Calculated properties

Crystal, Symmetry, Functional, Result
Mg7Ca2Ba3, "R-3m, #166", r2SCAN meta-GGA, states at the Fermi level per eV per atom of its element (Ba 5d) 1.63; states at the Fermi level per eV per atom of its element (Ca 3d) 0.89
NbRu6In5, Cmmm, r2SCAN meta-GGA, states at the Fermi level per eV per atom of its element (Nb 4d) 0.28; states at the Fermi level per eV per atom of its element (Ru 4d) 0.99; states at the Fermi level per eV per atom of its element (In 5s) 0.016; states at the Fermi level per eV per atom of its element (In 5p) 0.15
Ag4Sc3Ca, "P4/mmm, #123", r2SCAN meta-GGA, states at the Fermi level per eV per atom of its element (Ca 3d) 0.43; states at the Fermi level per eV per atom of its element (Sc 3d) 1.12; states at the Fermi level per eV per atom of its element (Ag 4d) 0.061
Mn8NbTi3, "P3m1, #156", r2SCAN meta-GGA, states at the Fermi level per eV per atom of its element (Ti 3d) 0.58; states at the Fermi level per eV per atom of its element (Nb 4d) 0.72; states at the Fermi level per eV per atom of its element (Mn 3d) 0.34
NbTa2Ti, "P4/mmm, #123", r2SCAN meta-GGA, states at the Fermi level per eV per atom of its element (Ti 3d) 1.53; states at the Fermi level per eV per atom of its element (Ta 5d) 1.02; states at the Fermi level per eV per atom of its element (Nb 4d) 0.94
Rb2Ag2VTe4, C222, r²SCAN+rVV10, states at the Fermi level per eV per atom of its element (Ag 4d) 0.047; states at the Fermi level per eV per atom of its element (V 3d) 1.34; states at the Fermi level per eV per atom of its element (Te 5s) 0.003; states at the Fermi level per eV per atom of its element (Te 5p) 0.19
AuPd2, "I4/mmm, #139", r2SCAN meta-GGA, states at the Fermi level per eV per atom of its element (Pd 4d) 1.53; states at the Fermi level per eV per atom of its element (Au 5d) 0.31
Hf6Ru7Ga16, Fm-3m, r2SCAN meta-GGA, states at the Fermi level per eV per atom of its element (Hf 5d) 0.77; states at the Fermi level per eV per atom of its element (Ru 4d) 0.60; states at the Fermi level per eV per atom of its element (Ga 4s) 0.047; states at the Fermi level per eV per atom of its element (Ga 4p) 0.17
Ru2NbTa6, "C2/m, #12", r2SCAN meta-GGA, states at the Fermi level per eV per atom of its element (Ta 5d) 0.53; states at the Fermi level per eV per atom of its element (Nb 4d) 0.75; states at the Fermi level per eV per atom of its element (Ru 4d) 0.32
Ni4Co3Hf2, "Fmmm, #69", r2SCAN meta-GGA, states at the Fermi level per eV per atom of its element (Hf 5d) 0.57; states at the Fermi level per eV per atom of its element (Co 3d) 0.71; states at the Fermi level per eV per atom of its element (Ni 3d) 0.54
La2Ni15Ag2, R-3m, r2SCAN meta-GGA, states at the Fermi level per eV per atom of its element (La 5d) 0.26; states at the Fermi level per eV per atom of its element (La 4f) 0.048; states at the Fermi level per eV per atom of its element (Ni 3d) 1.18; states at the Fermi level per eV per atom of its element (Ag 4d) 0.10
Sn6Ag3La2, "Cmcm, #63", r2SCAN meta-GGA, states at the Fermi level per eV per atom of its element (La 5d) 0.53; states at the Fermi level per eV per atom of its element (La 4f) 0.12; states at the Fermi level per eV per atom of its element (Ag 4d) 0.079; states at the Fermi level per eV per atom of its element (Sn 5s) 0.041; states at the Fermi level per eV per atom of its element (Sn 5p) 0.37
GaMoVC, "P-3m1, #164", r2SCAN meta-GGA, states at the Fermi level per eV per atom of its element (V 3d) 0.83; states at the Fermi level per eV per atom of its element (Mo 4d) 0.65; states at the Fermi level per eV per atom of its element (Ga 4s) 0.008; states at the Fermi level per eV per atom of its element (Ga 4p) 0.093; states at the Fermi level per eV per atom of its element (C 2p) 0.051
RuNbTe4, "Pmn21, #31", r²SCAN+rVV10, states at the Fermi level per eV per atom of its element (Ru 4d) 0.71; states at the Fermi level per eV per atom of its element (Nb 4d) 0.49; states at the Fermi level per eV per atom of its element (Te 5s) 0.011; states at the Fermi level per eV per atom of its element (Te 5p) 0.37
Cr3MnNi12, P4/mmm, r2SCAN meta-GGA, states at the Fermi level per eV per atom of its element (Cr 3d) 1.33; states at the Fermi level per eV per atom of its element (Mn 3d) 0.20; states at the Fermi level per eV per atom of its element (Ni 3d) 0.96
Al3AgCa2, "P63/mmc, #194", r2SCAN meta-GGA, states at the Fermi level per eV per atom of its element (Ca 3d) 0.31; states at the Fermi level per eV per atom of its element (Ag 4d) 0.057; states at the Fermi level per eV per atom of its element (Al 3p) 0.25